First-principles data

We ran MACE-MPA-0 (machine-learned potential) on Ta5Ru in Cmmm, No. 65 and found that its G_Hill is 77.25 GPa, its polycrystalline Young's modulus (Hill) is 209.7 GPa, its Poisson's ratio (Hill) is 0.357, its longitudinal acoustic velocity (polycrystalline average) is 4.650 km s⁻¹, its S-wave velocity of the polycrystalline material is 2.193 km s⁻¹ and its Debye temperature from elastic constants is 283.9 K. We ran r2SCAN meta-GGA on MgHg3S2Se2 in R3m (+2% biaxial strain in the (0001) plane, other dimensions held) and found that its nearest-neighbor distance averaged over all atoms is 2.593 Å, its shortest Hg–neighbor distance in the first coordination shell is 2.599 Å and its longest Hg–X distance (X = first-shell neighbor) is 2.715 Å.